First-principles data

DFT-HSE06 predicts that KLuS<sub>2</sub> (R-3m) has a formation energy of -2.03 eV/atom.
r2SCAN+D3(BJ) gives KAgCaSeS (P-1) (remark: doubtful: it includes the strain energy of another functional's geometry) a formation energy of -1.33 eV/atom.
MACE-MPA-0+D3(BJ) (machine-learned potential) predicts that double perovskite Ba<sub>2</sub>ScNbO<sub>6</sub> has a formation energy of -3.31 eV/atom.
DFT-r2SCAN predicts that PbLaAuSeTe<sub>2</sub> (Cmcm) has a formation energy of -0.99 eV/atom.
AM05 gives SrSiN<sub>2</sub> (Cmce) (remark: doubtful: it includes the strain energy of another functional's geometry) a formation energy of -1.22 eV/atom.
DFT-r2SCAN predicts that ordered Ba<sub>0.25</sub>Ca<sub>0.75</sub>O (P4/mmm) has a formation energy of -2.97 eV/atom.
vdW-DF3-opt1 predicts that Sr<sub>2</sub>TlInCl<sub>2</sub>Br<sub>4</sub> (Pm) has a formation energy of -1.92 eV/atom.
r2SCAN+D3(BJ) gives KAuH2 (R-3m) a formation energy of -0.25 eV/atom.
PET-OMat-S (machine-learned potential) gives Sc<sub>2</sub>InN<sub>3</sub> (Cmcm) a formation energy of -1.19 eV/atom.
DFT (LDA) gives Sr<sub>3</sub>S<sub>2</sub>Se (P-3m1) a formation energy of -2.26 eV/atom.
rSCAN predicts that MoGeAs (P4/nmm) has a formation energy of -0.04 eV/atom.
DFT-HSE06 gives Sc2InYN4 (P4mm) a formation energy of -1.43 eV/atom.